First-principles data

- Ca₃N₂ (No. 194): PBEsol bulk modulus K 72 GPa
- TiAuIn2 (P4/mmm): HSE06 bulk modulus K 108 GPa
- Al₂CoLaLi (No. 123): PBEsol bulk modulus K 73 GPa
- Cl₆KLiPd (No. 149): PBEsol bulk modulus K 15 GPa